{"compound": "Ni", "space_group": "Fm-3m", "system": "P interstitial (P_i), ferromagnetic, p(P2) = 1 bar, assuming no compound formation", "method": "RPBE", "remark": "not checked against measurements", "common logarithm of the equilibrium P-to-host atom ratio in solid solution at 100 °C": -11.1, "common logarithm of the equilibrium P-to-host atom ratio in solid solution at 400 °C": -8.4, "common logarithm of the equilibrium P-to-host atom ratio in solid solution at 800 °C": -7.1}
{"compound": "Al", "space_group": "Fm-3m", "system": "one phosphorus atom captured by a single vacancy, equilibrated vacancies, P_PH3 = P_H2 = 1 bar, provided no compound phase forms", "method": "RPBE on rescaled r2SCAN geometries", "remark": "not checked against measurements; beyond the dilute limit, so only a formal value", "common logarithm of the equilibrium P-to-host atom ratio in solid solution at 800 °C": -0.5}